Calculated properties

compound & symmetry & method & elastic constant C33 [GPa] & elastic constant C44 [GPa] & elastic constant C66 [GPa] & experiment \\
\hline
beryl (Be3Al2Si6O18) & - & r2SCANh & 296 & 67.2 & 92.0 & C33 = 257 GPa (beryl), C44 = 65.8 GPa (beryl, single crystal, 298 K), C66 = 97.25 GPa (beryl) \\
orthorhombic calcium zirconate & Pnma, no. 62 & r2SCAN+rVV10 & 271 & 85.1 & 97.7 & - \\
cubic barium titanate & - & revPBE+D3 & 297 & 123 & 123 & C44 = 108 GPa (cubic, single crystal, paraelectric phase) \\
huntite-type gadolinium iron borate & - & r2SCAN+D4 & 215 & 48.8 & 71.7 & - \\